DFT results

At the r2SCAN meta-GGA level, a dilute solid solution of rhodium in La27RhPt17 intermetallic (P1) shows a solution energy E_sol of the solute of -1.46 eV, a dopant solution enthalpy ΔH_sol at the solid solubility limit of 0.01 eV, a ΔV per solute atom of -3.0 Å3 and a dopant–vacancy binding energy of 0.03 eV.

According to r2SCAN meta-GGA, a dilute solid solution of cobalt in Ta24W7Co intermetallic (Fmmm) has a solution energy E_sol of the solute of 0.09 eV, a dopant solution enthalpy ΔH_sol at the solid solubility limit of 0.63 eV, a ΔV per solute atom of -4.5 Å3 and a dopant–vacancy binding energy of 0.41 eV.

At the r2SCAN meta-GGA level, a dilute solid solution of manganese in scandium manganese carbide Sc15MnC8 (P3m1) shows a solution energy E_sol of the solute of 0.74 eV, a dopant solution enthalpy ΔH_sol at the solid solubility limit of 0.82 eV, a ΔV per solute atom of -6.8 Å3 and a dopant–vacancy binding energy of 0.13 eV.

At the r2SCAN meta-GGA level, a dilute solid solution of indium in Y16Rh15In intermetallic (Fm-3m) (remark: with the In on Y) shows a solution energy E_sol of the solute of -0.69 eV, a dopant solution enthalpy ΔH_sol at the solid solubility limit of 0.23 eV, a ΔV per solute atom of -8.3 Å3 and a dopant–vacancy binding energy of 0.12 eV.

According to r2SCAN meta-GGA, a dilute Ga solute in Ta24W7Ga (Fm-3m) (remark: with the Ga on Ta) has a solution energy E_sol of the solute of -0.38 eV, a dopant solution enthalpy ΔH_sol at the solid solubility limit of 0.52 eV and a ΔV per solute atom of -2.6 Å3.

According to r2SCAN meta-GGA, a dilute Au solute in V15AuC8 (Cm) has a solution energy E_sol of the solute of 2.88 eV, a dopant solution enthalpy ΔH_sol at the solid solubility limit of 2.99 eV, a ΔV per solute atom of 4.5 Å3 and a dopant–vacancy binding energy of 1.92 eV.

At the r2SCAN meta-GGA level, a dilute solid solution of silicon in copper aluminum silicide Cu24Al7Si (Imm2) shows a solution energy E_sol of the solute of -0.11 eV, a dopant solution enthalpy ΔH_sol at the solid solubility limit of 0.11 eV, a ΔV per solute atom of -1.8 Å3 and a dopant–vacancy binding energy of 0.09 eV.

At the r2SCAN meta-GGA level, a dilute solid solution of antimony in niobium gallium antimonide Nb18Ga11Sb (C2) shows a solution energy E_sol of the solute of -0.32 eV, a dopant solution enthalpy ΔH_sol at the solid solubility limit of 0.65 eV, a ΔV per solute atom of 7.6 Å3 and a dopant–vacancy binding energy of 0.95 eV.

At the r2SCAN meta-GGA level, a dilute Rh solute in Nb7RhGa24 (P4/mmm) (remark: with the Rh on Ga) shows a solution energy E_sol of the solute of -0.95 eV, a dopant solution enthalpy ΔH_sol at the solid solubility limit of 0.38 eV and a ΔV per solute atom of 0.4 Å3.

According to r2SCAN meta-GGA, a dilute Li solute in LiTi16Fe15 (Fm-3m) has a solution energy E_sol of the solute of 0.76 eV, a dopant solution enthalpy ΔH_sol at the solid solubility limit of 0.76 eV, a ΔV per solute atom of 2.1 Å3 and a dopant–vacancy binding energy of -0.45 eV.

At the r2SCAN meta-GGA level, a dilute solid solution of chromium in Nb18CrGa11 intermetallic (C2) (remark: with the Cr on Nb) shows a solution energy E_sol of the solute of 0.78 eV, a dopant solution enthalpy ΔH_sol at the solid solubility limit of 0.79 eV, a ΔV per solute atom of -2.0 Å3 and a dopant–vacancy binding energy of 0.44 eV.

According to r2SCAN meta-GGA, a dilute solid solution of scandium in ScRh16Pt7 intermetallic (Cm) (remark: with the Sc on Rh) has a solution energy E_sol of the solute of -3.12 eV, a dopant solution enthalpy ΔH_sol at the solid solubility limit of 1.23 eV, a ΔV per solute atom of 3.8 Å3 and a dopant–vacancy binding energy of 0.06 eV.